crystal	symmetry	system	method	surface formation energy [J/m2]
(10-10) hexagonal GaTa3C2 surface	P6_3/mmc	outermost layer 0.5 Ga (out of TaGa), subsurface Ta (out of TaC), C (out of TaC), TaGa0.5 (out of TaGa) and TaC	r2SCAN	2.13